We ran HSE on a near-interface Si dangling bond with two O and one Si back-bonds at SiO2 on Si(111) (1.4 Å into the amorphous SiO2 from interface 1, total charge 0, reaction: Si• + NH3 → Si-NH2 + H) (remark: one path at one site in one model; the bonds that change differ from those named; the released atom ends up bonded, not free; only one step of a longer route, starting from an intermediate; not checked against measurements) and found that its energy of the transition state relative to the neutral dangling bond alone and NH3 in the gas is -0.27 eV. When silicon at an interstitial site (Si(i)) in zinc-blende AlAs (F-43m, cubic) (in the most stable geometry along its diffusion pathway) is calculated with GGA-PBEsol (remark: not checked against measurements), the relaxation volume (charge +2, Fermi level at the valence band top) is 11.9 Å³ and the relaxation volume (charge +2, Fermi level at the conduction band bottom) is 4.4 Å³. We ran r2SCAN with HSE06 band edges on a niobium-for-scandium substitution (NbSc) in ordered Sc0.125Al0.875N (Cm, monoclinic) (ordered alloy) and found that its highest stable charge is 2 e and its lowest stable charge is -1 e. We ran rev-vdW-DF2 on the band of the antisymmetric W-F stretch of F bonded to Ru and W (one mode per cell) at the reacting site after the step WF6 → WF5* + F* on Ru(0001), with a quarter layer of O in hcp hollows (2×2) (1.0 nm² cell) (remark: the product may have lower forms) and found that its mean length of the stretching bonds is 1.982 Å. When a Zn atom (with a share of the trapped electrons; neighbours O at 1.91, 1.98 and 2.33 Å; nearest metal Ga at 2.50 Å; 1.72 Å from the defect) at an O vacancy (charge 0; the missing O was bonded to 1 In, 1 Ga and 2 Zn; nearest metals Ga at 1.5 Å, Zn at 1.7 Å, Zn at 2.1 Å, In at 2.4 Å and Zn at 3.4 Å) in amorphous In-Ga-Zn-O (In:Ga:Zn = 4:2:3) is calculated with r²SCAN (remark: a learned potential made the glass), the gain of s electrons in the atom's sphere (relative to the same atom without the defect) is 0.05. We ran r²SCAN on a Zn atom (bonded to 4 O; 3.99 Å from the defect) at an O vacancy (charge +2; the missing O was bonded to 1 Ga and 3 Zn; nearest metals Zn at 2.3 Å, Zn at 2.4 Å, Zn at 2.5 Å, Ga at 3.1 Å and Zn at 3.4 Å) in Ga-Zn-O in the amorphous phase (Ga:Zn at. ratio 1:5) (remark: not checked against measurements; a learned potential made the glass; includes a lasting rearrangement of the glass; without the cell's charged background, about 0.2 eV higher per unit of positive charge; with the core hole its sign may differ) and found that its initial-state Zn 1s binding-energy shift (relative to its element's mean in the defect-free film) is -0.51 eV and its initial-state Zn 1s binding-energy shift (relative to the same atom without the defect) is 0.12 eV. When the gas-phase dissociative ionization e⁻ + Hf(OMe)4(py) → Hf(OMe)3(py)⁺ + OCH3 + 2 e⁻ (py: pyridine) is calculated with PBE0-D3(BJ)//ωB97X-D3(BJ) (remark: not checked against measurements), the thermochemical threshold energy at 0 K is 8.64 eV. When an O atom (bonded to 3 Ga at 1.83 to 2.04 Å) in amorphous In-Ga oxide (In:Ga = 1:2) (defect-free, quenched sample 8) is calculated with r2SCAN with semicore states (remark: such values missed their lab check; a learned potential made the glass), the quadrupole coupling C_Q of ¹⁷O is 4.82 MHz. We ran HSE on a chlorine-for-oxygen substitution (ClO) in bixbyite Y2O3 (spin magnetic moments of 1 and 2 μB in charge states 0 and -1, respectively) (remark: the carrier changes its orbital on the way; such barriers missed their lab check, and real ones can be far lower) and found that its classical capture barrier from the configuration-coordinate curves (electron capture at charge 0) is 0.12 eV. We ran r2SCAN+rVV10 on single W atom on suspended single-layer 1T-HfS2 with one V_S in the top face (remark: this method missed its lab check) and found that its energy relative to an adatom on the pristine sheet (at its deepest site) is -0.52 eV. We ran LAK on r2SCAN geometries on an O atom (bonded to 4 In at 2.12 to 2.55 Å) in glassy In2O3 (melt-quench model no. 5, without defects) (remark: such values missed their lab check; a learned potential made the glass) and found that its quadrupole coupling C_Q of ¹⁷O is -1.61 MHz. When a shorted capacitor of polar (Pca21) ZrO2 (001) between Ta-ended TaC(111) electrodes (8 cation planes thick, rock-salt TaC strained to fit the film, abrupt single-domain model, polarization counted from cubic fluorite) is calculated with RPBE on r2SCAN+rVV10 geometries (remark: the same calculation in r2SCAN+rVV10 missed its lab check; includes any change in the interface's bonding), the change in the electron barrier on polarization switching (pointing away from the electrode minus toward it) is -0.76 eV. When an O atom (bonded to 4 Zn; 3.94 Å from the defect) at interstitial H (charge +1; as a hydroxyl; nearest metals Zn at 2.4 Å, Zn at 2.4 Å, Zn at 2.5 Å, Zn at 2.6 Å and In at 2.8 Å) in amorphous In-Zn oxide (In:Zn = 1:2) is calculated with HSE06 on r2SCAN geometries (remark: such values missed their lab check; a learned potential made the glass), the quadrupole coupling C_Q of ¹⁷O is -1.89 MHz. We ran transition-state theory on ωB97M-V//r2SCAN+rVV10 with a CCSD(T) cluster correction on the ligand transfer F* + SiHCl(CH3)2 → Cl* + SiHF(CH3)2, which hands Cl to a top Si atom (originally bonded to 3 N and 1 F) on β-Si3N4(0001) surface terminated with 6.0 F and 6.0 NH per nm² (lateral cell area of 1.50 nm²) (remark: r2SCAN+rVV10 missed its lab check on barriers) and found that its log10 of the rate of crossing the barrier in s⁻¹ (from the gas at 1 Torr, per free site, 150 °C) is -22.5, its log10 of the rate of crossing the barrier in s⁻¹ (from the gas at 1 Torr, per free site, 250 °C) is -18.2, its log10 of the rate of crossing the barrier in s⁻¹ (from the gas at 1 Torr, per free site, 350 °C) is -15.2, its log10 of the rate constant of crossing the barrier in s⁻¹ (from the adsorbed state, 150 °C) is -16.4, its log10 of the rate constant of crossing the barrier in s⁻¹ (from the adsorbed state, 250 °C) is -11.0 and its log10 of the rate constant of crossing the barrier in s⁻¹ (from the adsorbed state, 350 °C) is -7.3. When a Ga atom (with a share of the trapped electrons; neighbours O at 1.90, 1.95 and 1.96 Å; nearest metal Ga at 2.57 Å; 1.74 Å from the defect) at an O vacancy holding one H (charge -1; as H on metal; the missing O was bonded to 3 Ga; nearest metals Ga at 1.6 Å, Ga at 1.7 Å, Ga at 2.2 Å, Ga at 3.2 Å and Ga at 3.3 Å) in Ga-Zn-O in the amorphous phase (Ga:Zn at. ratio 5:1) is calculated with HSE06 ΔSCF on r2SCAN geometries (remark: not checked against measurements; a learned potential made the glass; metals trap two of the electrons; without the cell's charged background, about 0.2 eV higher per unit of positive charge), the core-level Ga 2p binding-energy shift (relative to its element's mean in the defect-free film) is -0.47 eV. We ran GGA-PBEsol on an individual H atom on the (100) surface of Pd (remark: not checked against measurements) and found that its adsorption energy from the free atom (negative if bound) is -3.047 eV. When an adatom of Ti on free-standing monolayer WSe2 (2H) under 4% biaxial tension is calculated with HSE (remark: the same atoms are lower as another defect; a carrier spreads over the cell; such sites, shapes and spins missed their lab check), the distance from the Ti atom to its nearest neighbour, Se (charge 0) is 2.57 Å, the height of the Ti atom above the sheet's outer atomic plane (charge 0) is 1.49 Å and the Bader charge of the Ti atom (charge 0) is 1.07 e. We ran r²SCAN on a Ga atom (neighbours O at 1.89, 1.89 and 1.91 Å; H at 1.56 Å; nearest metal Ga at 2.78 Å; 1.56 Å from the defect) at an O vacancy holding one H (charge 0; as H on metal; the missing O was bonded to 1 Ga and 2 Zn; nearest metals Ga at 1.7 Å, Zn at 2.8 Å, Zn at 2.8 Å, In at 3.0 Å and In at 3.6 Å) in low-density amorphous InGaZnO4 (4.75 g/cm³) (remark: not checked against measurements; a learned potential made the glass; this method's Ga and In couplings were 30 to 70% too small in two measured radicals; the isotropic part lacks core polarization; this form is never the stable one in HSE06) and found that its isotropic ⁶⁹Ga hyperfine coupling is 16.4 MHz, its principal ⁶⁹Ga hyperfine value (smallest in size) is 14.1 MHz, its principal ⁶⁹Ga hyperfine value (middle in size) is 14.4 MHz and its principal ⁶⁹Ga hyperfine value (largest in size) is 20.6 MHz. When a silver-for-silicon substitution (AgSi) in 3C-SiC (3C polytype, charge -1, spin 1, about C3v symmetry, nucleus: C with 3 Si at 1.81 Å and 1 Ag at 2.12 Å, 3.52 Å from the atom with the most spin) is calculated with PBEsol on HSE06 geometries, the isotropic ¹³C hyperfine coupling a is -1.15 MHz, the axial ¹³C hyperfine coupling b (A∥ = a + 2b) is -0.48 MHz and the net spin on the atom (in its Voronoi cell) is 0.041 electrons. We ran HSE06 ΔSCF on r2SCAN+rVV10 geometries on an I atom (in I3Si; bonded to Si) of reacted SiI4 (split into I3Si (on Hf and O) and I (on Hf)) on clean m-HfO2(-111) (surface concentration Γ = 0.76 nm⁻²) (remark: not checked against measurements; other products may be lower) and found that its core-level I 3d5/2 binding-energy shift (relative to I bonded to Si in gaseous SiI4) is -0.57 eV. We ran HSE on a vanadium-for-zinc substitution in wurtzite ZnO (P6_3mc, hexagonal) (charge +1, spin 1, about C3v symmetry, nucleus: O with 1 V at 1.92 Å and 3 Zn at 2.02 Å, 1.92 Å from the atom with the most spin) and found that its principal ¹⁷O hyperfine value (smallest in size) is 0.49 MHz, its principal ¹⁷O hyperfine value (middle in size) is 0.49 MHz, its principal ¹⁷O hyperfine value (largest in size) is 6.83 MHz and its core-polarization part of the isotropic ¹⁷O hyperfine coupling is 1.00 MHz. We ran PBEsol on rescaled r2SCAN geometries on a free-standing wire, 1.97 nm across and running along [111], of Ta (Im-3m, cubic) (48 atoms/cell, 300 K, I ∥ wire axis) (remark: not checked against measurements; the k-mesh may miscount a channel) and found that its ballistic conductance is 27.4 G₀, its ballistic conductance per cross-sectional area is 0.712 ×10¹⁵ S/m², its ratio to the bulk's ballistic conductance per area is 0.395 and its ratio to the bulk's conductivity (at the same constant relaxation time) is 0.183. We ran RPBE//rev-vdW-DF2 on the reaction SiCl* + H* → HCl* + Si* on Co/Si-terminated CoSi2(110) (remark: not checked against measurements) and found that its reaction energy (each species adsorbed separately) is 1.52 eV. We ran DD-PBE0 on HSE06 geometries on a magnesium–calcium defect pair (MgAl–CaAl) in alpha-Al2O3 (R-3c, rhombohedral) (charge -1, spin 1/2, about C1 symmetry, nucleus: O with 2 Al at 1.85 to 1.92 Å, 1 Mg at 1.99 Å and 1 Ca at 2.12 Å, with the most spin) and found that its isotropic ¹⁷O hyperfine coupling a is -77.4 MHz, its axial ¹⁷O hyperfine coupling b (A∥ = a + 2b) is -84.5 MHz, its quadrupole coupling eQVzz/h of ¹⁷O is -8.82 MHz and its net spin on the atom (in its Voronoi cell) is 0.513 electrons.